{"compound": "non-polar orthorhombic (Pbcn) HfO2 with Ce on 12.5% of the cation sites, with the dopants clustered on neighbouring sites", "system": "Hf28Ce4O64 supercell, zero stress", "method": "r2SCAN meta-GGA", "remark": "not checked against measurements", "energy relative to the polar Pca21 phase [meV per formula unit]": 22.8}
{"compound": "amorphous In-Ga-Zn oxide (In:Ga:Zn = 4:2:3)", "system": "O atom (bonded to 1 In, 1 Ga and 2 Zn; 3.69 Å from the defect) at an O vacancy (charge 0; the missing O was bonded to 3 In and 1 Zn; nearest metals In at 1.9 Å, In at 2.2 Å, Zn at 2.3 Å, In at 2.3 Å and Zn at 3.2 Å)", "method": "r2SCAN meta-GGA", "remark": "such values missed their lab check; a learned potential made the glass; it may ionize in a larger cell", "quadrupole coupling C_Q of ¹⁷O [MHz]": -2.15, "field-gradient asymmetry η": 0.78}
{"compound": "clean Cu(111)", "system": "ordered monolayer of the carboxylic acid C12H22O2 (R-COOH → RCOO* + ½ H2, R = undec-10-enyl), 4.55 molecules/nm², 1 per cell", "method": "rev-vdW-DF2", "remark": "this kind of calculation missed its lab check", "monolayer thickness (from the uncoated surface's top atom to the molecules', not counting H) [Å]": 14.1}
{"compound": "first transition state in the aqueous cleavage of the Si-Si bond of Si(OH)3-SiH3 (a cluster model of silicon) by HF2⁻", "system": "6 further explicit waters, etchant at 1 mol/L, associative path; at this point: Si-F forms", "method": "ωB97M-V/SMD//B3LYP-D4", "Si-Si Wiberg bond order (bond to the leaving group)": 0.90, "intrinsic atomic orbital charge on the central Si [e]": 1.53, "intrinsic atomic orbital charge on the leaving Si [e]": 0.32, "Si-F Wiberg bond order (forming bond)": 0.15}
{"compound": "rhombohedral InGaZnO4 (R3m) with Sb substituting for 25% of the Zn (3.1×10²¹ dopants per cm³)", "system": "crystalline, Ga and Zn in distinct layers, ordered neutral dopants, lattice constants fixed at pristine r2SCAN values, dopant site symmetry m, SOC neglected", "method": "HSE06 on r²SCAN geometries", "remark": "this method missed its lab check; the mass is rough, as the band is strongly mixed", "optical effective mass of the electrons [m_e]": 0.734, "unscreened plasma energy [eV]": 2.40}
{"compound": "β-trisilicon tetranitride", "system": "iron replacing silicon, charge -2, spin 2, about Cs symmetry, nucleus: Fe with 4 N at 1.95 to 1.97 Å, part of the defect and with the most spin", "method": "HSE06 hybrid DFT", "net spin on the atom (in its Voronoi cell) [electrons]": 3.577, "net s spin on the atom (in its PAW sphere) [electrons]": 0.020, "net p spin on the atom (in its PAW sphere) [electrons]": 0.069, "net d spin on the atom (in its PAW sphere) [electrons]": 3.406}
{"compound": "clean NiSi(010) surface (indexed in Pnma with b as the shortest axis)", "system": "Al atom (in C4H10AlO; bonded to O and C, and to Ni and Si of the surface) of reacted AlMe2(OiPr) (split into C4H10AlO (on Ni and Si) and CH3 (on Si)), surface coverage 0.44 nm⁻²", "method": "r²SCAN ΔSCF on r²SCAN+rVV10 geometries", "remark": "its lab check passed, but had no case like this; the thin slab distorts; the surface is metastable, as it has a lower form; its calibration, in a metal, may not carry over; other products may be lower", "core-level Al 2p3/2 binding energy (from the Fermi level, calibrated to one measured line) [eV]": 72.86}
{"compound": "thermal ALD of Rh on Rh(211) using Rh(C2H4)2(acac) and O3", "system": "doses: 10 Pa for 2 s then 100 Pa for 10 s, with 5 s purges, acac: acetylacetonate", "method": "a mean-field microkinetic model on rev-vdW-DF2 (worse than guessing on published processes)", "remark": "this model missed its lab check; every site acts as a step edge in the model; the model has no sink for the precursor's carbon, so any that stays limits growth; no sign that the precursor is stable; saturation is unsure, as dense layers rebuild the surface; rests on which adsorbates are assumed to crowd each other; the precursor may go on decomposing, so the real window may end far lower; the film may be impure", "highest temperature of the ALD window (scanned from 50 to 400 °C) [°C]": 400}
{"compound": "EtOH adsorbed on bare TiN(100)", "system": "molecular adsorbate, areal density 0.86 nm⁻²", "method": "r²SCAN+rVV10", "deformation energy of the surface [eV]": 0.06, "deformation energy of the adsorbate [eV]": 0.01, "interaction energy of the deformed adsorbate and surface [eV]": -0.97, "nonlocal dispersion term of the adsorption energy [eV]": -0.28}
{"compound": "S solute at the Σ13 (431)/[-111] symmetrical tilt grain boundary of bcc Mo", "system": "one solute per 1.01 nm² of boundary area", "method": "RPBE", "remark": "the same calculation in r2SCAN missed its lab check", "segregation energy from a substitutional site in bulk Mo (negative if bound) (most stable site) [eV]": -1.83}
{"compound": "O diffusion along the coincidence interface of Mo(110) with Ta-terminated WC-type TaN(0001)", "system": "lattices matched 15:14 by surface cells, in-plane rotation 0.4°, TaN lattice strained to fit by 1.4% and -0.7%", "method": "DFT (PBEsol)", "remark": "the same calculation in r2SCAN missed its lab check; an idealized interface", "energy of the substitutional O above the most stable state of O there [eV]": 1.51, "energy of the interstitial O above the most stable state of O there [eV]": 0.00}
{"compound": "OH adsorbate on the Al/Rh-terminated RhAl(110) facet", "method": "r²SCAN+rVV10//rev-vdW-DF2", "remark": "the same calculation in rev-vdW-DF2 missed its lab check", "formation energy (against H2O(g) and H2(g)) [eV]": -0.76}
{"compound": "H-covered Si(110) surface, apart from the reacting sites", "system": "reaction H2Se(g) → SeH* + H* (dissociative adsorption) at two bonded surface atoms (bare Si and bare Si), 1.25 nm² slab cell", "method": "transition-state theory on HSE06-D3(BJ)//r²SCAN+rVV10 with a ωB97M-V cluster correction", "remark": "r2SCAN+rVV10 missed its lab check on barriers", "log10 of the rate constant of crossing the barrier in s⁻¹ (from the adsorbed state, 400 °C)": 11.4, "log10 of the rate constant of crossing the barrier in s⁻¹ (from the adsorbed state, 600 °C)": 11.7, "log10 of the rate constant of crossing the barrier in s⁻¹ (from the adsorbed state, 800 °C)": 11.8, "log10 of the rate constant of crossing the barrier in s⁻¹ (from the adsorbed state, 1000 °C)": 12.0}
{"compound": "Pca2_1 Hf0.5Zr0.5O2:(Ga,Sc) with 6.25% Ga and 6.25% Sc on the cation sublattice and 3.12% charge-compensating V_O on the O sublattice", "system": "no applied stress, random alloy modelled by one Hf14Zr14Ga2Sc2O62 SQS, single-domain, axis convention: 1 the longest axis, 3 parallel to P on the fluorite-referenced branch", "method": "DFT (PBEsol)", "remark": "not checked against measurements; a more distorted form of the stress-free polar phase is lower", "piezoelectric constant e33 [C/m²]": -1.68, "piezoelectric constant e31 [C/m²]": -1.88, "piezoelectric constant e32 [C/m²]": -1.72, "piezoelectric constant e15 [C/m²]": -0.22, "piezoelectric constant e24 [C/m²]": 0.56}
{"compound": "the gas-phase dissociative ionization e⁻ + Mo(CO)3(NH3) → Mo(CO)2(NH3) + CO⁺ + 2 e⁻", "method": "B2GP-PLYP-D3(BJ)//ωB97X-D3(BJ)", "remark": "not checked against measurements; a ground state's spin is unsure", "thermochemical threshold energy at 0 K [eV]": 16.71}
{"compound": "monoclinic hafnium(IV) oxide", "space_group": "P2_1/c", "system": "carbon replacing oxygen, at the 4e position, surrounded by 3 hafnium and 1 oxygen atoms averaging 2.19 Å away", "method": "DD-RSH-CAM", "transition level above valence band (+4/+3) [eV]": 3.16, "transition level below conduction band (+4/+3) [eV]": 3.63, "transition level above valence band (-1/-2) [eV]": 4.38, "transition level below conduction band (-1/-2) [eV]": 2.41}
{"compound": "amorphous InGaZnO4 of low density (5.53 g/cm³)", "system": "Zn atom (bonded to 4 O; 3.75 Å from the defect) at an O vacancy holding one H (charge -1; as H on metal; the missing O was bonded to 2 In and 1 Ga; nearest metals In at 1.9 Å, Ga at 1.9 Å, In at 2.1 Å, Zn at 3.9 Å and Zn at 3.9 Å)", "method": "LAK on r²SCAN geometries", "remark": "such values missed their lab check; a learned potential made the glass; metals trap two of the electrons, and in HSE06 such forms are almost never as stable as charge +1", "quadrupole coupling C_Q of ⁶⁷Zn [MHz]": -26.6}
{"compound": "reaction Ru(C2H5)Cp(CO)2(g) + 8 O2(g) → Ru(s) + 9 CO2(g) + 5 H2(g)", "method": "ωB97M-V with measured sublimation enthalpies", "remark": "this method missed its lab check", "reaction enthalpy at 298 K [eV]": -33.98}
{"compound": "cuprite red copper oxide", "system": "nitrogen replacing oxygen, lowest-energy configuration for each charge state", "method": "DD-r²SCAN", "remark": "not checked against measurements", "relaxation volume (charge 0) [Å³]": -1.4}
{"compound": "gas-phase ion-pair formation e⁻ + GeH2(thf) → GeH(thf)⁺ + H⁻ + e⁻", "system": "thf: tetrahydrofuran", "method": "B2GP-PLYP-D3(BJ)//ωB97X-D3(BJ)", "remark": "not checked against measurements", "thermochemical threshold energy at 0 K [eV]": 8.16}
{"compound": "isolated O2 molecule on defect-free, free-standing hexagonal bilayer SiO2", "method": "rev-vdW-DF2 on r²SCAN+rVV10 geometries", "remark": "r2SCAN+rVV10 missed its lab check on the few such cases measured; partly strain, at r2SCAN+rVV10's lattice constant", "energy relative to the free gas (at the transition state for passing through) [eV]": 0.44, "barrier to pass through the sheet from its physisorption well [eV]": 0.55, "barrier from its well within the opening to the highest point of its way through [eV]": 0.52}
{"compound": "ZrCuSi", "space_group": "Pnma", "system": "structure optimized with r2SCAN, axes chosen so that c > a > b", "method": "r²SCAN + spin-orbit coupling + Boltzmann transport with a constant relaxation time", "remark": "the same calculation in r2SCAN missed its lab check on Hall coefficients for a constant mean free path", "ordinary weak-field Hall coefficient at 295 K (negative if electron-like) (field along a) [×10⁻¹⁰ m³/C]": 4.18, "ordinary weak-field Hall coefficient at 295 K (negative if electron-like) (field along b) [×10⁻¹⁰ m³/C]": 4.27, "ordinary weak-field Hall coefficient at 295 K (negative if electron-like) (field along c) [×10⁻¹⁰ m³/C]": 2.67, "ordinary weak-field Hall coefficient at 295 K (negative if electron-like) (averaged over directions) [×10⁻¹⁰ m³/C]": 3.71}
{"compound": "Al-doped rutile TiO2 with 2 Al replacing Ti and 1 O vacancy per 16 formula units", "system": "lowest arrangement found, (100) film at 0% biaxial strain, space group Cm, the ideal rutile cell's axes", "method": "DFT (PBEsol)", "remark": "the same calculation in PBEsol on the r2SCAN+rVV10 structure missed its lab check; functionals give different space groups", "optical permittivity along a": 6.16, "optical permittivity along b": 6.16, "optical permittivity along c": 7.55}
{"compound": "MoCl5···Si(OH)2(OSiH3)2 reactant complex leading to Mo(OSi(OH)(OSiH3)2)Cl4 and HCl in the gas phase", "system": "doublet; second reactant: a molecular model of a geminal silanol; surface modeled: silica", "method": "ωB97X-D3(BJ)", "H-Cl distance (bond that the reaction forms) [Å]": 2.81, "H-Cl Mayer bond order (bond that the reaction forms)": 0.00}
{"compound": "molybdenum at the Σ9 (114)[1-10] symmetric tilt grain boundary in bcc tungsten", "system": "one solute per 0.85 nm² of boundary area", "method": "DFT (PBEsol)", "remark": "only its sign in r2SCAN was checked against measurements", "Rice-Wang change in the work of separation per solute atom (negative if embrittling) (solute at its most stable site on either fracture surface) [eV]": -0.30}
{"compound": "an N dangling bond (backed by two Ga and one Al) near the interface of Si3N4 on the polar faces of Al0.25Ga0.75N", "system": "0.8 Å into the Al0.25Ga0.75N from interface 2, the N face, (000-1), of Al0.25Ga0.75N against Si3N4, total charge 0, reaction: N• + H2 → N-H + H", "method": "r²SCAN + harmonic transition-state theory", "remark": "one path at one site in one model; the released atom ends up bonded, not free; more than one step, with one saddle converged; only H's modes are counted; no tunnelling; not checked against measurements", "kinetic isotope effect on the forward rate, hydrogen over deuterium (at 125 °C)": 2.0, "kinetic isotope effect on the forward rate, hydrogen over deuterium (at 400 °C)": 1.8, "kinetic isotope effect on the reverse rate, hydrogen over deuterium (at 125 °C)": 4.3, "kinetic isotope effect on the reverse rate, hydrogen over deuterium (at 400 °C)": 2.2}
{"compound": "+1.5% in-plane-strained GaN(0001) surface covered with H apart from the reacting site", "system": "reaction CH3* + H* → CH4(g) (recombinative desorption) at two neighbouring top atoms (Ga-CH3 and Ga-H), 75% H coverage of the top-layer atoms, lateral cell area 1.08 nm²", "method": "transition-state theory on rev-vdW-DF2//r²SCAN+rVV10", "remark": "r2SCAN+rVV10 missed its lab check on barriers", "log10 of the rate constant of crossing the barrier in s⁻¹ (700 °C)": 1.1, "log10 of the rate constant of crossing the barrier in s⁻¹ (900 °C)": 3.2, "log10 of the rate constant of crossing the barrier in s⁻¹ (1100 °C)": 4.6}
{"compound": "a-In–Ga–Zn–O with cation ratio In:Ga:Zn = 5:1:6", "system": "O atom (bonded to 1 In and 2 Zn at 1.92 to 2.09 Å), undefected host, quenched structure no. 1", "method": "LAK on r²SCAN geometries", "remark": "such values missed their lab check; a learned potential made the glass", "quadrupole coupling C_Q of ¹⁷O [MHz]": 3.64}
{"compound": "Si2N2O", "space_group": "Cmc21", "system": "O on N's site next to a vacancy of Si, in its lowest form at each charge", "method": "r2SCAN meta-GGA", "remark": "the supercell may bias an open shell's anisotropy; not checked against measurements", "slope of the formation energy with tensile biaxial strain in the (001) plane (charge 0) [meV/%]": 74, "slope of the formation energy with tensile strain under uniaxial stress along [100] (charge 0) [meV/%]": 40}
{"compound": "cell of 16 MgO formula units in the NaCl structure with 8 Be substituting for Mg", "system": "constant-strain, single-domain values at 0 K for one stress-free quasirandom P1 structure, pseudocubic axes ordered a ≤ b ≤ c", "method": "DFT-LDA", "remark": "the same calculation in r2SCAN+rVV10 missed its lab check; the rock-salt cell is probably only metastable; r2SCAN+rVV10 misses the rise in permittivity seen in real (Be,Mg)O films", "lowest principal static permittivity": 9.13, "middle principal static permittivity": 10.6, "highest principal static permittivity": 18.4}
{"compound": "Ca/Hf co-substituted wurtzite Al0.67Sc0.33N with cation-site fractions of 2.08% Ca and 2.08% Hf", "system": "unstressed, one Al30Sc16HfCaN48 SQS, +P to −P along the lowest unconstrained path located, 48 f.u. switched", "method": "HSE06 on r²SCAN+rVV10 geometries", "remark": "not checked against measurements; its saddle is one of uniform reversal", "switching barrier [meV per formula unit]": 68.0}
{"compound": "the reaction CH3CCHC* → CH2CCHC* + H* on Co/Si-terminated CoSi2(110)", "method": "harmonic transition-state theory on RPBE//rev-vdW-DF2", "log10 of the forward rate constant in s⁻¹ (200 °C)": 7.0, "log10 of the forward rate constant in s⁻¹ (300 °C)": 8.0, "log10 of the forward rate constant in s⁻¹ (400 °C)": 8.7, "log10 of the backward rate constant in s⁻¹ (300 °C, per site at unit coverages)": 10.7}